Calculated properties

Within rev-vdW-DF2, a two-dimensional (2D) nanosheet of SnPtSe4 is found to have an E_vac − E_CBM of 4.82 eV. A two-dimensional (2D) nanosheet of ordered W0.5Mo0.5O3 (+1% in-plane biaxial strain) was studied in rVV10 (remark: doubtful), where its E_vac − E_CBM equals 7.47 eV. Within LDA, a sheet of PtZrS4 (on the lattice of HfZrS4) is found to have an E_vac − E_CBM of 5.25 eV. Within PBEsol, a sheet of AuHO2 (-1.5% uniaxial strain along a shortest lattice vector) (remark: doubtful) is found to have an E_vac − E_CBM of 5.05 eV.